{"compound": "clean Cu(111) versus clean amorphous HfO2", "system": "initial uptake of (cyclopentadienyl)tris(dimethylamido)hafnium with no inhibitor, precursor at 10 Pa", "method": "transition-state theory on r2SCAN+rVV10 (no better than guessing on published processes)", "remark": "this method missed its lab check on sticking probabilities; first steps on ideal surfaces, not a film's selectivity; one patch of a glass that a learned potential made; this approach missed its lab check on selectivity; uptake on Cu(111) may be too high; uptake on bare HfO2 may be too high", "log10 uptake-rate ratio, Cu(111) vs. bare HfO2, at 150 °C": 0.0, "log10 uptake-rate ratio, Cu(111) vs. bare HfO2, at 250 °C": -0.1, "log10 uptake-rate ratio, Cu(111) vs. bare HfO2, at 350 °C": -0.8}